DFT results

1. Ga4Pt3IrLa2 (P-4m2): DFT (r2SCAN) field gradient Vzz (La) 3.99 ×10²¹ V/m², field gradient's asymmetry (La) 0.20, quadrupole coupling size (La) 19.9 MHz, highest NQR line (La) 4.24 MHz
2. BiSrLi (Pnma): r2SCAN+rVV10 field gradient Vzz (Li) 0.04 ×10²¹ V/m², field gradient's asymmetry (Li) 0.57, quadrupole coupling size (Li) 0.038 MHz, highest NQR line (Li) 0.020 MHz, field gradient Vzz (Sr) 1.71 ×10²¹ V/m², field gradient's asymmetry (Sr) 0.29
3. TiCs2I2Br4 (I4/mmm): r2SCAN+rVV10 field gradient Vzz (Cs) 1.51 ×10²¹ V/m², field gradient's asymmetry (Cs) 0.00, quadrupole coupling size (Cs) 0.125 MHz, highest NQR line (Cs) 0.027 MHz, field gradient Vzz (Ti) 1.73 ×10²¹ V/m², field gradient's asymmetry (Ti) 0.00
4. MoTi2 (C2/m): DFT (r2SCAN) field gradient Vzz (Ti) 1.32 ×10²¹ V/m², field gradient's asymmetry (Ti) 0.87, quadrupole coupling size (Ti) 7.86 MHz, highest NQR line (Ti) 1.55 MHz, field gradient Vzz (Mo) 9.45 ×10²¹ V/m², field gradient's asymmetry (Mo) 0.34
5. Al2Pd4Ti3 (C2/m): DFT (r2SCAN) field gradient Vzz (Al) -1.35 ×10²¹ V/m², field gradient's asymmetry (Al) 0.01, quadrupole coupling size (Al) 4.79 MHz, highest NQR line (Al) 1.44 MHz
6. Sr2MgGa4Sn3 (P-4m2): DFT (r2SCAN) field gradient Vzz (Sr) -0.55 ×10²¹ V/m², field gradient's asymmetry (Sr) 0.71, quadrupole coupling size (Sr) 4.06 MHz, highest NQR line (Sr) 0.648 MHz, field gradient Vzz (Mg) -0.80 ×10²¹ V/m², field gradient's asymmetry (Mg) 0.00
7. ScHf2Ti3N6 (C2/m): DFT (r2SCAN) field gradient Vzz (Sc) -0.12 ×10²¹ V/m², field gradient's asymmetry (Sc) 0.30, quadrupole coupling size (Sc) 0.638 MHz, highest NQR line (Sc) 0.135 MHz, field gradient Vzz (Hf) -0.72 ×10²¹ V/m², field gradient's asymmetry (Hf) 0.14
8. Ga5Zn3Sr2 (P-4m2): DFT (r2SCAN) field gradient Vzz (Sr) 2.29 ×10²¹ V/m², field gradient's asymmetry (Sr) 0.50, quadrupole coupling size (Sr) 16.9 MHz, highest NQR line (Sr) 2.76 MHz
9. PaBaRbS4 (I4mm): r2SCAN+rVV10 field gradient Vzz (Rb) -1.47 ×10²¹ V/m², field gradient's asymmetry (Rb) 0.00, quadrupole coupling size (Rb) 4.75 MHz, highest NQR line (Rb) 2.38 MHz, field gradient Vzz (Ba) -6.10 ×10²¹ V/m², field gradient's asymmetry (Ba) 0.00
10. Tl2MnGaSe4 (I-4): r2SCAN+rVV10 field gradient Vzz (Mn) 4.20 ×10²¹ V/m², field gradient's asymmetry (Mn) 0.02, quadrupole coupling size (Mn) 33.5 MHz, highest NQR line (Mn) 10.0 MHz, field gradient Vzz (Ga) 3.73 ×10²¹ V/m², field gradient's asymmetry (Ga) 0.04
11. Co5MgY2B2 (P4/mbm): DFT (r2SCAN) field gradient Vzz (Y) 14.4 ×10²¹ V/m², field gradient's asymmetry (Y) 0.37, field gradient Vzz (Mg) 0.36 ×10²¹ V/m², field gradient's asymmetry (Mg) 0.32, quadrupole coupling size (Mg) 1.73 MHz, highest NQR line (Mg) 0.510 MHz
12. Ag6CaF12 (P1): DFT (r2SCAN) field gradient Vzz (Ca) 1.90 ×10²¹ V/m², field gradient's asymmetry (Ca) 0.16, quadrupole coupling size (Ca) 1.87 MHz, highest NQR line (Ca) 0.400 MHz
13. ordered Rb0.5Na3.5CoO3 (C2/m): r2SCAN+U field gradient Vzz (Rb) 6.84 ×10²¹ V/m², field gradient's asymmetry (Rb) 0.21, quadrupole coupling size (Rb) 22.1 MHz, highest NQR line (Rb) 11.1 MHz, field gradient Vzz (Co) 4.55 ×10²¹ V/m², field gradient's asymmetry (Co) 0.19
14. YAl6Si18O2N30 (P1): DFT (r2SCAN) field gradient Vzz (Y) -8.78 ×10²¹ V/m², field gradient's asymmetry (Y) 0.63
15. PaK2Cl4F2 (C2/m): r2SCAN+rVV10 field gradient Vzz (K) -1.16 ×10²¹ V/m², field gradient's asymmetry (K) 0.65, quadrupole coupling size (K) 1.69 MHz, highest NQR line (K) 0.904 MHz, field gradient Vzz (Cl) -3.26 ×10²¹ V/m², field gradient's asymmetry (Cl) 0.86
16. NiMoTi2 (P4/mmm): DFT (r2SCAN) field gradient Vzz (Ti) 1.87 ×10²¹ V/m², field gradient's asymmetry (Ti) 0.00, quadrupole coupling size (Ti) 11.2 MHz, highest NQR line (Ti) 2.39 MHz, field gradient Vzz (Mo) 6.04 ×10²¹ V/m², field gradient's asymmetry (Mo) 0.00
17. Li2Pb9P12O40 (P-1): DFT (r2SCAN) field gradient Vzz (Li) 0.116 ×10²¹ V/m², field gradient's asymmetry (Li) 0.62, quadrupole coupling size (Li) 0.112 MHz, highest NQR line (Li) 0.060 MHz
18. Hg2K (Imma): DFT (r2SCAN) field gradient Vzz (K) 0.54 ×10²¹ V/m², field gradient's asymmetry (K) 0.21, quadrupole coupling size (K) 0.789 MHz, highest NQR line (K) 0.398 MHz
19. ordered Hf1.5Zr1.5In (Pmmm): DFT (r2SCAN) field gradient Vzz (In) -0.69 ×10²¹ V/m², field gradient's asymmetry (In) 0.95, quadrupole coupling size (In) 13.0 MHz, highest NQR line (In) 1.99 MHz
20. LuLiCs2As2 (Ibam): r2SCAN+rVV10 field gradient Vzz (Cs) -3.16 ×10²¹ V/m², field gradient's asymmetry (Cs) 0.16, quadrupole coupling size (Cs) 0.262 MHz, highest NQR line (Cs) 0.056 MHz, field gradient Vzz (Li) 0.097 ×10²¹ V/m², field gradient's asymmetry (Li) 0.39
21. Ti5P2 (C2/c): DFT (r2SCAN) field gradient Vzz (P) 2.44 ×10²¹ V/m², field gradient's asymmetry (P) 0.65
22. Bi3Pd2Ba2 (Cmcm): r2SCAN+rVV10 field gradient Vzz (Pd) 2.84 ×10²¹ V/m², field gradient's asymmetry (Pd) 0.12, quadrupole coupling size (Pd) 45.3 MHz, highest NQR line (Pd) 13.6 MHz
23. Ac3LaCs4Te8 (R-3m): r2SCAN+rVV10 field gradient Vzz (La) 1.93 ×10²¹ V/m², field gradient's asymmetry (La) 0.00, quadrupole coupling size (La) 9.61 MHz, highest NQR line (La) 2.06 MHz, field gradient Vzz (Ac) 5.80 ×10²¹ V/m², field gradient's asymmetry (Ac) 0.21
24. InCuAg2F6 (P2_1/c): DFT (r2SCAN) field gradient Vzz (Ag) 2.53 ×10²¹ V/m², field gradient's asymmetry (Ag) 0.98, field gradient Vzz (Cu) 3.38 ×10²¹ V/m², field gradient's asymmetry (Cu) 0.15, quadrupole coupling size (Cu) 18.0 MHz, highest NQR line (Cu) 9.03 MHz
25. Al3Ni9C (P4/mmm): DFT (r2SCAN) field gradient Vzz (C) 0.25 ×10²¹ V/m², field gradient's asymmetry (C) 0.00
26. AgKSeCl6 (P312): r2SCAN+rVV10 field gradient Vzz (K) -0.38 ×10²¹ V/m², field gradient's asymmetry (K) 0.01, quadrupole coupling size (K) 0.561 MHz, highest NQR line (K) 0.280 MHz, field gradient Vzz (Ag) 2.56 ×10²¹ V/m², field gradient's asymmetry (Ag) 0.00
27. Ag2Te2Se (P-1): r2SCAN+rVV10 field gradient Vzz (Se) -40.2 ×10²¹ V/m², field gradient's asymmetry (Se) 0.60
28. CoTbC (P4_2/mmc): DFT (r2SCAN) field gradient Vzz (Co) -12.2 ×10²¹ V/m², field gradient's asymmetry (Co) 0.10, quadrupole coupling size (Co) 124 MHz, highest NQR line (Co) 26.6 MHz, field gradient Vzz (C) -2.66 ×10²¹ V/m², field gradient's asymmetry (C) 0.04
29. YZr2Fe (Immm): DFT (r2SCAN) field gradient Vzz (Fe) 0.91 ×10²¹ V/m², field gradient's asymmetry (Fe) 0.86
30. C10H12CdN4O4 (P-1): r2SCAN+rVV10 field gradient Vzz (Cd) 6.24 ×10²¹ V/m², field gradient's asymmetry (Cd) 0.76
31. Rh2SrSiP (I4mm): DFT (r2SCAN) field gradient Vzz (Sr) -3.00 ×10²¹ V/m², field gradient's asymmetry (Sr) 0.00, quadrupole coupling size (Sr) 22.1 MHz, highest NQR line (Sr) 3.69 MHz, field gradient Vzz (Rh) -2.04 ×10²¹ V/m², field gradient's asymmetry (Rh) 0.09
32. CuHo3SiSe7 (P6_3): DFT (r2SCAN) field gradient Vzz (Cu) 8.23 ×10²¹ V/m², field gradient's asymmetry (Cu) 0.00, quadrupole coupling size (Cu) 43.8 MHz, highest NQR line (Cu) 21.9 MHz, field gradient Vzz (Si) -0.59 ×10²¹ V/m², field gradient's asymmetry (Si) 0.00